Compound; Symmetry; Functional; Remark; Photon energy hν at the 1 per micron onset of direct absorption [eV]; Calculated blueshift of the absorption onset from the bandgap [eV]; Photon energy hν at the 10 per micron onset of direct absorption [eV]; α at 589 nm (direct transitions only) [per μm]; η_max of an ideal 0.5 μm thick solar cell (direct transitions only) [%]
thallium aluminum sulfate; #164; r2SCAN shifted to the HSE06 gap; -; 7.41; 0.74; 7.55; 0.00; 0.0
LiYBr₄; #10; r2SCAN+rVV10 shifted to the HSE06 gap; -; 5.11; 1.00; 5.37; 0.00; 0.0
C₂₈H₂₈P₆; #2; r2SCAN+rVV10 shifted to the HSE06 gap; -; 3.93; 0.06; 4.16; 0.00; 0.1
lanthanum orthoantimonate; #15; r2SCAN shifted to the HSE06 gap; -; 4.53; 0.37; 5.34; 0.00; 0.0
InS₂BrO₈; #12; r2SCAN shifted to the HSE06 gap; -; 5.43; 1.47; 5.56; 0.00; 0.0
Mg₆ZnFeO₈; #123; r2SCAN+U shifted to the HSE06 gap; -; 4.73; 1.82; 5.56; 0.00; 0.0
BaPtO3; P63mc; r2SCAN shifted to the HSE06 gap; -; 4.12; 0.39; 4.52; 0.00; 0.0
C₁₃H₁₂Br₂N₂OZn; #2; r2SCAN+rVV10 shifted to the HSE06 gap; -; 3.28; 0.02; 3.38; 0.00; 2.4
Cs₄RbCl₅; #71; r2SCAN+rVV10 shifted to the HSE06 gap; -; 6.30; 0.06; 6.77; 0.00; 0.0
cadmium borohydride; #102; r2SCAN shifted to the HSE06 gap; -; 5.19; 0.03; 5.62; 0.00; 0.0
BaSr(CN₂)Cl₂; #8; r2SCAN shifted to the HSE06 gap; -; 5.67; 0.43; 5.75; 0.00; 0.0
C14H16BrNO4; P21; r2SCAN+rVV10 shifted to the HSE06 gap; -; 3.44; 0.00; 3.45; 0.00; 1.5
K3WO3F3; R3; r2SCAN shifted to the HSE06 gap; -; 6.33; 0.12; 6.42; 0.00; 0.0
CaBi₂PtO₆; #146; r2SCAN shifted to the HSE06 gap; -; 2.93; 0.21; 3.37; 0.00; 5.1
Cs₂PaI₅Cl; #107; r2SCAN+rVV10 shifted to the HSE06 gap; -; 4.23; 0.98; 5.25; 0.00; 0.1
C17H13F3O2S; P-1; r2SCAN+rVV10 shifted to the HSE06 gap; -; 3.58; 0.08; 3.64; 0.00; 1.0
trigonal silver fulminate (AgCNO); R-3; r2SCAN shifted to the HSE06 gap; -; 4.30; 0.01; 4.62; 0.00; 0.0
SmBS3; Pna21; r2SCAN shifted to the HSE06 gap; 4f levels left out; 3.39; 0.07; 3.68; 0.00; 1.7
NaLaW2O8; I-4; r2SCAN shifted to the HSE06 gap; -; 5.82; 0.11; 6.06; 0.00; 0.0
PbAl₂Sb₂O₇; #155; r2SCAN shifted to the HSE06 gap; -; 4.62; 0.81; 4.62; 0.00; 0.0
AmCm(PO₄)₂; #119; r2SCAN shifted to the HSE06 gap; -; 3.49; 0.05; 6.22; 0.00; 0.8
CaGa2S4; Cccm; r2SCAN shifted to the HSE06 gap; -; 4.51; 0.72; 4.71; 0.00; 0.0
Li₂Ba₆Pb₃(P₄O₁₃)₂(P₂O₇)₂; #2; r2SCAN shifted to the HSE06 gap + SOC; -; 5.09; 0.07; 5.50; 0.00; 0.0
Na2Cu2TeO6; C2/m; r2SCAN shifted to the HSE06 gap; -; 3.98; 0.05; 3.99; 0.00; 0.0
K6Mg2O5; C2/m; r2SCAN shifted to the HSE06 gap; -; 3.48; 0.38; 4.11; 0.00; 1.3
RbBi(SeO4)2; R-3; r2SCAN shifted to the HSE06 gap; -; 4.90; 0.10; 5.28; 0.00; 0.0
C₄H₁₁Br₂N; #62; r2SCAN+rVV10 shifted to the HSE06 gap; -; 5.57; 0.06; 5.64; 0.00; 0.0
CaPbLa₂O₆; #146; r2SCAN shifted to the HSE06 gap; -; 4.15; 0.37; 4.26; 0.00; 0.0
C₃H₁₁IN₂; #14; r2SCAN+rVV10 shifted to the HSE06 gap; -; 5.66; 0.02; 5.99; 0.00; 0.0
Na₂Pt(BO₃)₂; #148; r2SCAN shifted to the HSE06 gap; -; 4.06; 0.15; 4.23; 0.00; 0.0
silver manganese phosphate; #2; r2SCAN+U shifted to the HSE06 gap; -; 4.14; 0.85; 6.05; 0.00; 0.2
Ca2Al3O6F; P-1; r2SCAN shifted to the HSE06 gap; -; 6.77; 0.46; 7.39; 0.00; 0.0